Calculated properties

| crystal | space group | case | method | result |
|---|---|---|---|---|
| CdBi2S4 | R-3m, #166 | - | HSE06+D3 | calculated electronic band gap 1.67 eV |
| BaSrBi4O12 | C2/m, #12 | +0.8% biaxial strain in the (001) plane | r2SCAN | strain energy per atom 0.489 meV/atom; average in-plane stress (σxx + σyy)/2 (tensile > 0) 0.749 GPa |
| H-phase Ti2AlC | - | - | optB88-vdW | volume 14.0 Å³ per atom |
| AgCrTeF2 | P4/mmm, #123 | spins up-up-down | r2SCAN | total magnetic moment per atom 0.23 μ_B/atom |